Computed values

With r²SCAN + SOC, we obtain for the potassium barium iodide KBaI₃ (Cmcm) a hole-band spin splitting of 0.00 meV, a VB spin-splitting coefficient α of 0.00 eV Å, an energy separation of the spin-split conduction bands of 0.00 meV and a conduction-band spin-splitting coefficient α of 0.00 eV Å.
Calculations on Pb15TiO17 (Pmm2) with r²SCAN + SOC yield a hole-band spin splitting of 0.00 meV, an energy separation of the spin-split conduction bands of 15 meV and a conduction-band spin-splitting coefficient α of 0.45 eV Å.
With r²SCAN + SOC, we obtain for K₂O₈S₂Sn (R3̄m) a hole-band spin splitting of 0.00 meV, a VB spin-splitting coefficient α of 0.00 eV Å, an energy separation of the spin-split conduction bands of 0.00 meV and a conduction-band spin-splitting coefficient α of 0.00 eV Å.
With r²SCAN + SOC, we obtain for Ag₂Br₂CO₂ (C2/m) a hole-band spin splitting of 0.00 meV, a VB spin-splitting coefficient α of 0.00 eV Å, an energy separation of the spin-split conduction bands of 0.00 meV and a conduction-band spin-splitting coefficient α of 0.00 eV Å.
Calculations on BeH₁₂N₆Na₄ (Fdd2) with r²SCAN + SOC yield a hole-band spin splitting of 0.00 meV and an energy separation of the spin-split conduction bands of 0.00 meV.
Calculations on the barium titanium nickel arsenide BaTiNiAs₂ (I4̄m2) with r²SCAN + SOC yield a hole-band spin splitting of 0.00 meV, a VB spin-splitting coefficient α of 0.07 eV Å and an energy separation of the spin-split conduction bands of 16 meV.
With r²SCAN + SOC, we obtain for RbZn2In2F7 (R32) a hole-band spin splitting of 0.00 meV and an energy separation of the spin-split conduction bands of 0.00 meV.
Calculations on the calcium tin fluoride CaSn₂F₆ (C2/c) with r²SCAN + SOC yield a hole-band spin splitting of 0.00 meV, a VB spin-splitting coefficient α of 0.00 eV Å, an energy separation of the spin-split conduction bands of 0.00 meV and a conduction-band spin-splitting coefficient α of 0.00 eV Å.